Calculated properties

* La3Co2Zn2 (No. 12): DFT (PBEsol) formation energy -0.19 eV per atom
* ordered Hf0.25Zr0.75N (No. 12): SCAN density of states within about 0.2 eV of the Fermi level 0.307 states/eV per atom
* PbBF5 (No. 31): AM05 (remark: doubtful: it includes the strain energy of another functional's geometry) formation energy -2.58 eV per atom
* In2Te3 (Cmc21), -0.5% biaxial strain in the (001) plane: HSE12 calculated smallest direct gap 1.194 eV; vs expt.: unstrained In2Te3 (F-43m): smallest direct gap = 1.14 eV (298 K)
* cubic Laves phase YCo2 (Fd-3m): r2SCAN meta-GGA magnetic moment 0.66 μB per atom; vs expt.: YCo2 (amorphous): saturation moment per atom = 1.07 μB (per Co atom, extrapolated to 0 K)
* Ru2Co2Al7 (No. 12): r2SCAN meta-GGA density 5.565 g/cm³, mean distance to the nearest neighbour 2.425 Å, lattice constant a 6.331 Å, lattice constant b 7.473 Å, lattice constant c 6.600 Å, β of the conventional cell 103.5 °
* PbMn2Cl6 (No. 162), +1% uniaxial strain along [0001]: r2SCAN meta-GGA (remark: doubtful) electron effective mass 1.19 electron masses
* Sr2IrCd2 (No. 12): MACE-MPA-0 (machine-learned potential) lowest optical phonon at the zone centre (negative if imaginary) 33.79 cm⁻¹
* ordered WS1.5Te0.5, two-dimensional structure: r2SCAN meta-GGA lattice constant a 3.274 Å, lattice constant b 5.632 Å, mean distance to the nearest neighbour 2.458 Å, height between the outermost atoms 3.493 Å
* La2AsPO8 (No. 82), +1% uniaxial strain along [100]: PET-OMAD-S (machine-learned potential) (remark: doubtful: the cells may differ in a second way, such as a distortion that only some of them made, so their differences needn't come from the stated change) energy relative to the unstrained cell -3.994 meV/atom, uniaxial stress, positive in tension -0.595 GPa
* Zn3SnSi2O8 (C2/m): HSE06 hybrid DFT density 4.604 g/cm³, mean distance to the nearest neighbour 1.770 Å, lattice constant a 12.66 Å, lattice constant b 5.692 Å, lattice constant c 5.010 Å, β of the conventional cell 94.35 °
* YRuIr (No. 74), -3.6% biaxial strain in the (001) plane, other dimensions held: DFT (PBEsol) (remark: doubtful: the average over energy may be far from the value at the Fermi level itself, and can even change the other way) density of states within about 0.2 eV of the Fermi level 0.888 states/eV per atom